{"compound": "TaScMg₂O₆", "space_group": "R3", "method": "HSE06", "net magnetization [Bohr magnetons per atom]": 0.00}
{"compound": "CuBa₂SbO₆", "space_group": "Fm3̄m", "method": "r2SCAN", "maximum on-site magnetic moment [Bohr magnetons]": 0.90, "magnetization [T]": 0.00, "abs(P(EF)) [%]": 0.0, "energy of the lowest non-ferromagnetic order relative to the ferromagnetic state [meV per magnetic atom]": -75}